Computed values

PdGeTe (F-43m); PBEsol+SOC; average DOS within approximately ±0.2 eV of the Fermi level 0.206 states/eV per atom; mean Fermi velocity ⟨v_F⟩ 5.502 10⁵ m/s
Sn3S2Se2Te2 (P3m1); r2SCAN+rVV10; average DOS within approximately ±0.2 eV of the Fermi level 0.217 states/eV per atom
ZrAuZn4 (#191), (11-20) plane strained biaxially by +0.8%; HSE12s+SOC; average DOS within approximately ±0.2 eV of the Fermi level 0.371 states/eV per atom
Ru2Al3 (#139), +2.25% shear, axes [100] and [001]; HSE06; average DOS within approximately ±0.2 eV of the Fermi level 0.182 states/eV per atom; ΔE vs. the undeformed cell 2.407 meV atom⁻¹; shear stress component 2.641 GPa